| formula | case | method | remark | quadrupole coupling C_Q of ¹¹⁵In [MHz] | field-gradient asymmetry η |
|---|---|---|---|---|---|
| amorphous In-Ga oxide (In:Ga = 1:2) | In atom (bonded to 5 O; 3.91 Å from the defect) at an O vacancy (charge +2; the missing O was bonded to 2 In and 2 Ga; nearest metals Ga at 2.3 Å, In at 2.4 Å, Ga at 2.4 Å, In at 2.4 Å and Ga at 3.3 Å) | DFT (r2SCAN) | such values missed their lab check, which had only other elements; a learned potential made the glass | -233 | 0.54 |